With HSE06+D3(BJ), we obtain for a neutral Va_{V} center in VBr2I (Cmcm) (32-atom cell) an electronic density of states near the Fermi level (within about 0.4 eV) of 0.189 states/eV per atom, a near-EF spin polarization of 60.53 %, a net magnetic moment of the simulation cell (spin only) of 11 μB and a largest atomic spin magnetic moment of 1.951 μB.